Calculations on MnCo₂Pd [P4mm] (at 3 GPa) with PBEsol (remark: without LO-TO splitting) yield an ω_max(Γ) of 275 cm-1.
Calculations on HfTi₂V₆Mn₃ [Immm] with PBEsol yield an E_f of -0.13 eV atom⁻¹.
With PBEsol, we obtain for Mg₄AsPN₆ [Cm] a direction-averaged optical dielectric constant of 4.544 and a long-wavelength index of refraction (isotropic average) of 2.132.
Calculations on HfIrGa₅ [P4/mmm] with r2SCAN yield an average DOS within approximately ±0.2 eV of the Fermi level of 0.342 states/eV per atom.
Calculations on MgGa₂SnO₆ [R3] with r2SCAN yield a cell length a of 5.119 Å, a unit-cell edge length c of 13.75 Å, a density ρ of 6.041 g/cm³ and a ⟨dNN⟩ of 1.947 Å.
Calculations on Cs₂ZnSiTe₄ [I4̄2m] with PET-OMat-S (machine-learned potential) yield a lowest zone-center optical phonon frequency (negative if imaginary) of 27.55 cm-1.
With HSE06, we obtain for PtAu [R3̄m] an average DOS within approximately ±0.2 eV of the Fermi level of 0.334 states/eV per atom and an average vF of 10.77 10⁵ m/s.
With PET-MAD-S 1.6 (machine-learned potential), we obtain for InAl₂PBi₂ [P3m1] a bulk elastic modulus of 49 GPa.